{"formula": "cubic HfZr7N8", "sg": "Fm-3m", "xc": "isotropic Eliashberg theory in r²SCAN", "superconducting temperature by isotropic Eliashberg theory [K]": 13.4}
{"formula": "orthorhombic silicon monoselenide", "sg": "Cmc21", "xc": "HSE06 hybrid DFT", "theoretical least direct gap [eV]": 1.06}
{"formula": "orthorhombic BiReO4(021)", "sg": "Cmcm", "xc": "r2SCAN meta-GGA", "surface energy [J/m2]": 1.03}
{"formula": "LaRhPdSn2", "sg": "P21/m", "case": "(100) surface", "xc": "r2SCAN meta-GGA", "surface energy [J/m2]": 1.09}
{"formula": "tetragonal LiAlSiS4", "sg": "I-4", "xc": "r2SCAN meta-GGA", "reflectance at 58.4 nm by TDDFT [%]": 9, "reflectance at 30.4 nm by TDDFT [%]": 0.20, "depth of absorption at 58.4 nm by TDDFT [nm]": 21.8, "depth of absorption at 30.4 nm by TDDFT [nm]": 382.9}
{"formula": "hexagonal La2Mn3Cu9P7", "sg": "P-6", "xc": "DFT (PBEsol)", "mean spin polarisation of a current that phonons alone scatter [%]": 20, "largest spin polarisation along any direction of a current that phonons alone scatter [%]": 46, "size of the mean spin polarisation of a current that phonons alone scatter [%]": 20, "phonon-limited resistivity at 300 K along the best direction [μΩ cm]": 141.38}
{"formula": "orthorhombic Cs2GeICl3", "sg": "Pnma", "xc": "r2SCAN meta-GGA", "volume [Å³/atom]": 39.1}
{"formula": "BaAg8", "sg": "Imm2", "xc": "r2SCAN meta-GGA", "density [g/cm³]": 8.17, "energy above competing phases [meV/atom]": 53, "cohesive energy [eV/atom]": 2.84, "states at Fermi level [per eV per atom]": 0.30}